DFT results

crystal & symmetry & case & theory & result & measured \\
\hline
t-ZrO2 & - & - & PBEsol & a 3.584 Å; cell parameter along the c axis 5.177 Å & a = 5.11 Å (tetragonal, face-centred fluorite-type cell) \\
WMo3Se2Te6 & - & sheet & rVV10 & a 3.481 Å; cell length b 6.298 Å; distance between the outermost atomic planes 10.97 Å & - \\
ε-AuSn2 & - & Ga atom occupying a Sn lattice site (GaSn) (site 1 of 2), site fraction 1/16 & PBEsol & a 6.885 Å; cell length b 7.023 Å; cell parameter along the c axis 11.76 Å; avg. dopant–NN distance (4 neighbors) 2.702 Å; lattice volume change on a per-atom basis -1.326 % & - \\
PdNiGe & P4/nmm & - & PBE & a 3.641 Å; cell parameter along the c axis 6.297 Å; density ρ 9.459 g cm⁻³; mean distance to the closest neighbouring atom 2.420 Å; smallest interatomic separation 2.387 Å & a = 3.595, c = 6.272 Å (PbFCl type, X-ray diffraction), density 9.74 g/cm³ (PbFCl type, X-ray density, X-ray diffraction) \\
monoclinic AgAl3 & C2/m, monoclinic & Pb atom occupying an Al lattice site (PbAl) (next to 4 Ag and 8 Al), site fraction 1/27 & PBE & a 9.720 Å; cell length b 2.901 Å; cell parameter along the c axis 4.996 Å; avg. dopant–NN distance (12 neighbors) 3.035 Å; lattice volume change on a per-atom basis 2.623 % & - \\
tetragonal SrCu2As2 & I4/mmm, tetragonal & Zn atom occupying a Cu lattice site (ZnCu), site fraction 1/10 & r2SCAN & a 4.151 Å; cell parameter along the c axis 11.22 Å; avg. dopant–NN distance (4 neighbors) 2.513 Å; lattice volume change on a per-atom basis 1.804 % & - \\
orthorhombic Li2CrO4 & Cmcm, orthorhombic & vanadium atom occupying a Cr lattice site, 25% V substitution & r2SCAN & a 5.643 Å; cell length b 8.510 Å; cell parameter along the c axis 6.257 Å; avg. dopant–NN distance (4 neighbors) 1.708 Å; lattice volume change on a per-atom basis 0.709 % & - \\
orthorhombic InGaAlSb3 & Imm2, orthorhombic & Ge atom occupying a Sb lattice site (GeSb) (next to 2 Ga and 2 In), 6.67% Ge substitution & PBEsol & a 4.394 Å; cell length b 4.407 Å; cell parameter along the c axis 18.75 Å; avg. dopant–NN distance (4 neighbors) 2.534 Å; lattice volume change on a per-atom basis -1.652 % & - \\
cubic CoNi3Si8 & Pm-3m, cubic & Ge atom occupying a Si lattice site (GeSi), site fraction 1/16 & PBE & a 5.425 Å; avg. dopant–NN distance (4 neighbors) 2.387 Å; lattice volume change on a per-atom basis 1.163 % & - \\
orthorhombic NbP & Fdd2, orthorhombic & S atom occupying a P lattice site (SP), 25% S doping, +0.75% biaxial strain in the (110) plane & PBEsol & a 4.656 Å; cell length b 4.726 Å; cell parameter along the c axis 11.39 Å; avg. dopant–NN distance (6 neighbors) 2.527 Å; lattice volume change on a per-atom basis -0.429 % & - \\
cubic perovskite KMnF3 & - & Al atom occupying a Mn lattice site (AlMn), site fraction 1/8 & PBEsol & a 4.154 Å; avg. dopant–NN distance (6 neighbors) 1.838 Å; lattice volume change on a per-atom basis -0.745 % & - \\
rhombohedral Mg2GeSiO6 & R3, rhombohedral & - & PBEsol & a 4.862 Å; cell parameter along the c axis 13.66 Å & - \\
SnAsSe3 & - & Ga atom occupying a Sn lattice site (GaSn) in a sheet, site fraction 1/6 & PBEsol & a 6.803 Å; distance between the outermost atomic planes 3.594 Å; avg. dopant–NN distance (6 neighbors) 2.736 Å; relative change in area per atom -1.631 % & - \\
3C-SiC & - & P atom occupying a C lattice site (PC), 3.7% P substitution & PBE & a 4.409 Å; avg. dopant–NN distance (4 neighbors) 2.154 Å; lattice volume change on a per-atom basis 2.066 % & - \\
HfZr3S8 & C222 & - & r2SCAN & a 7.163 Å; cell length b 11.17 Å; cell parameter along the c axis 7.163 Å; density ρ 4.105 g cm⁻³; mean distance to the closest neighbouring atom 2.530 Å; mean separation ⟨d⟩ between sulfur and its 3 closest neighbors 2.542 Å & - \\
HfTiSi4 & Amm2 & - & PBE & a 3.617 Å; cell length b 3.612 Å; cell parameter along the c axis 14.13 Å; density ρ 6.093 g cm⁻³; mean distance to the closest neighbouring atom 2.537 Å; smallest interatomic separation 2.408 Å & - \\